Simulation summary

r2SCAN meta-GGA run on NaTlF4 (P63mc) finished: bulk modulus B0 = 54 GPa
r2SCAN meta-GGA run on CaHg2O2 (No. 12) finished: V/N = 18.8 Å3/atom
r2SCAN+rVV10 run on LaBiO (No. 129) finished: ΔE vs. competing phases = 32 meV atom⁻¹, DOS(EF) = 0.15 per eV per atom
r2SCAN meta-GGA run on NiPd6Bi4Te4 (P3m1), (0001) surface finished: surface energy γ = 0.16 J/m2
r2SCAN+rVV10 run on BaMn2Bi2 (I4/mmm), (001) surface (remark: may be polar) finished: surface energy γ = 1.04 J/m2
r2SCAN meta-GGA run on GeSiP2 (No. 160) finished: calculated band gap = 0.77 eV
r2SCAN+rVV10 run on Cs2TeF4 (No. 123) finished: V/N = 25.7 Å3/atom
r2SCAN meta-GGA run on BaBeH2F2 (No. 62) finished: crystal density = 3.87 g/cm^3, ΔE vs. competing phases = 38 meV atom⁻¹, E_coh = 4.23 eV/atom
r2SCAN meta-GGA run on Ti5Pt2Cu3In3Sn2 (No. 8) finished: crystal density = 8.26 g/cm^3, ΔE vs. competing phases = 62 meV atom⁻¹, E_coh = 4.45 eV/atom
r2SCAN+D4 run on HgScIO6 (No. 163) finished: calculated band gap = 1.56 eV
r2SCAN meta-GGA run on NaScSn (P4/nmm) finished: crystal density = 3.37 g/cm^3, ΔE vs. competing phases = 130 meV atom⁻¹, E_coh = 3.17 eV/atom
r2SCAN meta-GGA run on Mg8ScZr7N16 (No. 111) finished: crystal density = 5.02 g/cm^3, ΔE vs. competing phases = 28 meV atom⁻¹, E_coh = 5.76 eV/atom, DOS(EF) = 0.17 per eV per atom
r2SCAN meta-GGA run on Nb2In2C (No. 164) finished: formation energy = -0.31 eV/atom
r2SCAN+rVV10 run on Li3Zn4In2AlS10 (P1), (111) surface (remark: perhaps lowered by a distortion) finished: surface energy γ = 0.79 J/m2
r2SCAN meta-GGA run on NbMoCo2Si2 (Pmn21) finished: formation energy = -0.55 eV/atom
HSE06 hybrid DFT run on LiAlGe2N4 (No. 7) finished: calculated smallest direct gap = 4.59 eV, calculated Eg (with SOC) = 4.59 eV